We ran DFT-r2SCAN on an extra Sn atom in porous organosilicate glass (SiCOH) with two methyl groups to three Si (charge 0, mean over cells' lowest sites) (remark: this method missed its lab check; the glass is a bond-switching model) and found that its distance from Sn to its nearest atom is 1.78 Å.